We ran r2SCAN+rVV10 on a neutral bismuth vacancy in BiHo3K4Te8 (R-3m) (under bismuth-rich conditions) and found that its unrelaxed formation energy E_f is 3.93 eV and its change in the non-4f part of the net moment is 1 μB.

We ran r2SCAN meta-GGA on a neutral B vacancy in zinc-blende BP (F-43m) (B-rich) and found that its unrelaxed formation energy E_f is 4.38 eV and its total moment difference (final − initial) is 3 μB.

We ran r2SCAN meta-GGA on a neutral F vacancy in Ba2Mg3F10 (C2/m) (site 4i at 0.26 0 0.72, F-rich) and found that its unrelaxed formation energy E_f is 6.92 eV and its total moment difference (final − initial) is 1 μB.

When a neutral N vacancy in δ-TaN (Fm-3m) (N-rich) is calculated with r2SCAN meta-GGA (remark: Another defect let the crystal relax to a form that is 58 meV per atom lower, so the crystal is unstable at 0 K, and these numbers are for the undistorted form), the unrelaxed formation energy E_f is 1.27 eV and the total moment difference (final − initial) is 0.0 μB.

When a neutral strontium vacancy in Sr3As2 (Pnma) (Sr-rich growth conditions, 4c site at fractional coordinates (0.37, 0.25, 0.94)) is calculated with r2SCAN+rVV10, the unrelaxed formation energy E_f is 4.68 eV.

When a neutral praseodymium vacancy in CuPrSi (P6_3/mmc) (under praseodymium-rich conditions) is calculated with r2SCAN meta-GGA, the unrelaxed formation energy E_f is 4.53 eV and the change in the non-4f part of the net moment is 0.0 μB.

We ran r2SCAN meta-GGA on a neutral rubidium vacancy in NdRbP4O12 (C2/c) (under rubidium-rich conditions) and found that its unrelaxed formation energy E_f is 6.31 eV and its change in the non-4f part of the net moment is 1 μB.

When a neutral scandium vacancy in Ag4Sc (I4/m) (under scandium-rich conditions) is calculated with r2SCAN meta-GGA, the unrelaxed formation energy E_f is 2.28 eV and the total moment difference (final − initial) is 0.0 μB.